Simulation summary

When ZnPtSr3 (P21/m) is calculated with r²SCAN, the avg. Bader vol. (Sr) is 27.2 Å^3, the avg. Bader vol. (Pt) is 46.2 Å^3 and the avg. Bader vol. (Zn) is 43.5 Å^3.

We ran r²SCAN on AlPtRh6 (C2/m) and found that its avg. Bader vol. (Rh) is 15.0 Å^3, its avg. Bader vol. (Pt) is 15.8 Å^3 and its avg. Bader vol. (Al) is 5.3 Å^3.

When Be2Ta3B4 (C2/m) is calculated with r²SCAN, the avg. Bader vol. (Ta) is 12.3 Å^3, the avg. Bader vol. (Be) is 2.1 Å^3 and the avg. Bader vol. (B) is 11.3 Å^3.

When Zn2Pt4La2Sr3 (P-3m1) is calculated with r2SCAN+rVV10, the avg. Bader vol. (Sr) is 19.0 Å^3, the avg. Bader vol. (La) is 32.0 Å^3, the avg. Bader vol. (Pt) is 34.9 Å^3 and the avg. Bader vol. (Zn) is 18.0 Å^3.

When AgGaS2O8 (C2/m) is calculated with r²SCAN, the avg. Bader vol. (Ag) is 19.5 Å^3, the avg. Bader vol. (Ga) is 6.7 Å^3, the avg. Bader vol. (S) is 3.5 Å^3 and the avg. Bader vol. (O) is 14.1 Å^3.

When ordered K0.5Li0.5BiF4 (P-1) is calculated with r²SCAN, the avg. Bader vol. (K) is 17.7 Å^3, the avg. Bader vol. (Li) is 3.9 Å^3, the avg. Bader vol. (Bi) is 17.0 Å^3 and the avg. Bader vol. (F) is 15.8 Å^3.

We ran r²SCAN on PtNi3Y2As4 (P-4m2) and found that its avg. Bader vol. (Y) is 15.2 Å^3, its avg. Bader vol. (Ni) is 13.2 Å^3, its avg. Bader vol. (Pt) is 20.9 Å^3 and its avg. Bader vol. (As) is 18.8 Å^3.

When Bi5In2Ca (I4/mmm) is calculated with r2SCAN+rVV10, the avg. Bader vol. (Ca) is 15.1 Å^3, the avg. Bader vol. (In) is 26.3 Å^3 and the avg. Bader vol. (Bi) is 33.7 Å^3.

We ran r2SCAN+rVV10 on Al2AgSe4 (I-4) and found that its avg. Bader vol. (Ag) is 21.9 Å^3, its avg. Bader vol. (Al) is 6.3 Å^3 and its avg. Bader vol. (Se) is 35.2 Å^3.

We ran r²SCAN on Th3YP4 (Pm-3m) and found that its avg. Bader vol. (Y) is 15.9 Å^3, its avg. Bader vol. (Th) is 22.5 Å^3 and its avg. Bader vol. (P) is 28.7 Å^3.

We ran r2SCAN+rVV10 on C7H9LiO9S (P-1) and found that its avg. Bader vol. (Li) is 3.1 Å^3, its avg. Bader vol. (H) is 2.7 Å^3, its avg. Bader vol. (C) is 8.2 Å^3, its avg. Bader vol. (O) is 17.6 Å^3 and its avg. Bader vol. (S) is 5.1 Å^3.

When AlGaIrCa (Cmc21) is calculated with r²SCAN, the avg. Bader vol. (Ca) is 14.1 Å^3, the avg. Bader vol. (Ir) is 32.9 Å^3, the avg. Bader vol. (Ga) is 20.0 Å^3 and the avg. Bader vol. (Al) is 11.9 Å^3.

When TaAuCs2Se4 (Fddd) is calculated with r2SCAN+rVV10, the avg. Bader vol. (Cs) is 39.4 Å^3, the avg. Bader vol. (Au) is 26.2 Å^3, the avg. Bader vol. (Ta) is 15.4 Å^3 and the avg. Bader vol. (Se) is 37.2 Å^3.

When CaSiTeO6 (P-31c) is calculated with r²SCAN, the avg. Bader vol. (Ca) is 12.2 Å^3, the avg. Bader vol. (Si) is 2.6 Å^3, the avg. Bader vol. (Te) is 8.5 Å^3 and the avg. Bader vol. (O) is 13.9 Å^3.

We ran r²SCAN on RuCoNb6 (Pm-3) and found that its avg. Bader vol. (Nb) is 15.9 Å^3, its avg. Bader vol. (Co) is 17.1 Å^3 and its avg. Bader vol. (Ru) is 21.2 Å^3.

We ran r²SCAN on AuTi4C2Sb (P-6m2) and found that its avg. Bader vol. (Ti) is 9.5 Å^3, its avg. Bader vol. (Au) is 24.5 Å^3, its avg. Bader vol. (C) is 13.7 Å^3 and its avg. Bader vol. (Sb) is 25.1 Å^3.

When Sc3AsS2 (P-3m1) is calculated with r²SCAN, the avg. Bader vol. (Sc) is 10.9 Å^3, the avg. Bader vol. (As) is 28.4 Å^3 and the avg. Bader vol. (S) is 25.4 Å^3.

We ran r2SCAN+rVV10 on Bi2KCs2Cl9 (P321) and found that its avg. Bader vol. (Cs) is 38.9 Å^3, its avg. Bader vol. (K) is 25.1 Å^3, its avg. Bader vol. (Bi) is 20.2 Å^3 and its avg. Bader vol. (Cl) is 34.7 Å^3.

When Rh3NiB2 (Ibam) is calculated with r²SCAN, the avg. Bader vol. (Ni) is 11.2 Å^3, the avg. Bader vol. (Rh) is 14.4 Å^3 and the avg. Bader vol. (B) is 6.8 Å^3.

We ran r²SCAN on TlRe2Hf3 (P4/mmm) and found that its avg. Bader vol. (Hf) is 13.9 Å^3, its avg. Bader vol. (Re) is 23.5 Å^3 and its avg. Bader vol. (Tl) is 25.9 Å^3.

When Rb2K3PuO6 (C2/m) is calculated with r2SCAN+U, the avg. Bader vol. (Rb) is 25.3 Å^3, the avg. Bader vol. (K) is 21.1 Å^3, the avg. Bader vol. (Pu) is 13.3 Å^3 and the avg. Bader vol. (O) is 17.1 Å^3.

We ran r²SCAN on CmFePO (P4/nmm) and found that its Bader basin volume averaged over Cm sites is 17.7 Å^3, its avg. Bader vol. (Fe) is 11.8 Å^3, its avg. Bader vol. (P) is 21.9 Å^3 and its avg. Bader vol. (O) is 11.9 Å^3.

We ran r²SCAN on PtCo4Sc5 (P4/mmm) and found that its avg. Bader vol. (Sc) is 10.6 Å^3, its avg. Bader vol. (Co) is 20.5 Å^3 and its avg. Bader vol. (Pt) is 24.5 Å^3.

We ran r²SCAN on Pt2Ni3 (I4/mmm) and found that its avg. Bader vol. (Ni) is 10.6 Å^3 and its avg. Bader vol. (Pt) is 15.6 Å^3.